At the r2SCAN level, SrHfPt (No. 129) shows a density of states at the Fermi level of 0.76 per eV per atom. According to r2SCAN, InTaSe2 (No. 187) has a density of states at the Fermi level of 0.49 per eV per atom.